{"compound": "Sr5Si3", "space_group": "I4/mcm, No. 140", "method": "r2SCAN+SOC", "remark": "The undoped crystal's own electrons and holes change the coefficient by 10 μV/K or more up to 10²¹ per cm³ at 300 K, up to 10²¹ at 600 K and up to 10²¹ at 900 K, and the second set's often at heavier doping and lower temperature too. Those values hang on the overlap, and on giving electrons and holes the same relaxation time. r2SCAN can close a real gap. HSE06 gives these bands no gap", "undoped carriers of each sign (300 K) [per cm³]": 4.7e+20, "undoped carriers of each sign (600 K) [per cm³]": 5.4e+20, "undoped carriers of each sign (900 K) [per cm³]": 6.7e+20}
{"compound": "BeCd3Te4", "space_group": "I-42m, No. 121", "method": "HSE06+SOC", "undoped carriers of each sign (900 K) [per cm³]": 2.4e+14}
{"compound": "CuGaTe2 (copper gallium telluride)", "space_group": "P3m1, No. 156", "method": "r2SCAN+SOC", "remark": "The undoped crystal's own electrons and holes change the coefficient by 10 μV/K or more up to 10²⁰ per cm³ at 300 K, up to 10²¹ at 600 K and up to 10²¹ at 900 K, and the second set's often at heavier doping and lower temperature too. Those values, of which some even have their sign reversed, hang on the overlap, and on giving electrons and holes the same relaxation time. r2SCAN can close a real gap", "undoped carriers of each sign (300 K) [per cm³]": 1.6e+20, "undoped carriers of each sign (600 K) [per cm³]": 2.5e+20, "undoped carriers of each sign (900 K) [per cm³]": 3.6e+20}
{"compound": "SnAlSe2", "space_group": "I4/mcm, No. 140", "method": "r2SCAN+SOC", "remark": "The undoped crystal's own electrons and holes change the coefficient by 10 μV/K or more up to 10²¹ per cm³ at 300 K, up to 10²¹ at 600 K and up to 10²¹ at 900 K, and the second set's often at heavier doping and lower temperature too. Those values, of which some even have their sign reversed, hang on the overlap, and on giving electrons and holes the same relaxation time. r2SCAN can close a real gap. HSE06 gives these bands no gap", "undoped carriers of each sign (300 K) [per cm³]": 1.8e+21, "undoped carriers of each sign (600 K) [per cm³]": 1.8e+21, "undoped carriers of each sign (900 K) [per cm³]": 1.8e+21}
{"compound": "Sr2GeTe2S2", "space_group": "P21/m, No. 11", "method": "r2SCAN+SOC", "remark": "The undoped crystal's own electrons and holes change the coefficient by 10 μV/K or more up to 10¹⁸ per cm³ at 600 K and up to 10¹⁹ at 900 K, and the second set's often at heavier doping and lower temperature too. Those values hang on the gap, and on giving electrons and holes the same relaxation time. r2SCAN usually makes a gap too narrow. HSE06 gives these bands a gap of 0.99 eV", "undoped carriers of each sign (300 K) [per cm³]": 7.7e+13, "undoped carriers of each sign (600 K) [per cm³]": 8.7e+16, "undoped carriers of each sign (900 K) [per cm³]": 1.3e+18}
{"compound": "CrTa2B2", "space_group": "P4/mbm, No. 127", "method": "r2SCAN+SOC", "remark": "The undoped crystal's own electrons and holes change the coefficient by 10 μV/K or more up to 10²¹ per cm³ at 300 K, up to 10²¹ at 600 K and up to 10²¹ at 900 K, and the second set's often at heavier doping and lower temperature too. Those values hang on the overlap, and on giving electrons and holes the same relaxation time. r2SCAN can close a real gap", "undoped carriers of each sign (300 K) [per cm³]": 1.1e+21, "undoped carriers of each sign (600 K) [per cm³]": 1.2e+21, "undoped carriers of each sign (900 K) [per cm³]": 1.5e+21}
{"compound": "3R-Lu2CCl2", "method": "HSE06+SOC", "undoped carriers of each sign (900 K) [per cm³]": 1.4e+16}
{"compound": "MgBi4O8", "space_group": "P-1, No. 2", "method": "r2SCAN+SOC", "remark": "The undoped crystal's own electrons and holes change the coefficient by 10 μV/K or more up to 10¹⁹ per cm³ at 900 K, and the second set's often at heavier doping and lower temperature too. Those values hang on the gap, and on giving electrons and holes the same relaxation time. r2SCAN usually makes a gap too narrow. HSE06 gives these bands a gap of 1.68 eV", "undoped carriers of each sign (600 K) [per cm³]": 7.4e+15, "undoped carriers of each sign (900 K) [per cm³]": 4.9e+17}
{"compound": "As2Se3 (arsenic selenide)", "space_group": "C2/m, No. 12", "method": "HSE06+SOC", "undoped carriers of each sign (600 K) [per cm³]": 5e+15, "undoped carriers of each sign (900 K) [per cm³]": 2.8e+17}
{"compound": "orthorhombic iron disilicide", "method": "HSE06+SOC", "undoped carriers of each sign (900 K) [per cm³]": 2.3e+16}
{"compound": "Ga4AsP3", "space_group": "P-43m", "method": "r2SCAN+SOC", "undoped carriers of each sign (900 K) [per cm³]": 4.3e+15}
{"compound": "Ag2GeTe2Se", "space_group": "Cmc21, No. 36", "method": "HSE06+SOC", "undoped carriers of each sign (300 K) [per cm³]": 2.8e+14, "undoped carriers of each sign (600 K) [per cm³]": 1.5e+17, "undoped carriers of each sign (900 K) [per cm³]": 2e+18}
{"compound": "Rh5Sc2SiB2", "space_group": "P4/mbm, No. 127", "method": "r2SCAN+SOC", "remark": "The undoped crystal's own electrons and holes change the coefficient by 10 μV/K or more up to 10²¹ per cm³ at 300 K, up to 10²¹ at 600 K and up to 10²¹ at 900 K, and the second set's often at heavier doping and lower temperature too. Those values, of which some even have their sign reversed, hang on the overlap, and on giving electrons and holes the same relaxation time. r2SCAN can close a real gap. HSE06 gives these bands no gap", "undoped carriers of each sign (300 K) [per cm³]": 5.3e+21, "undoped carriers of each sign (600 K) [per cm³]": 5.3e+21, "undoped carriers of each sign (900 K) [per cm³]": 5.4e+21}
{"compound": "Ga2Te3 (gallium(III) telluride)", "space_group": "Cc, No. 9", "method": "HSE06+SOC", "undoped carriers of each sign (600 K) [per cm³]": 4.9e+14, "undoped carriers of each sign (900 K) [per cm³]": 5e+16}
{"compound": "IrBr3 (iridium(III) bromide)", "space_group": "C2/m, No. 12", "method": "r2SCAN+SOC", "undoped carriers of each sign (900 K) [per cm³]": 2.8e+16}
{"compound": "defect chalcopyrite cadmium gallium telluride", "method": "HSE06+SOC", "undoped carriers of each sign (900 K) [per cm³]": 1.3e+15}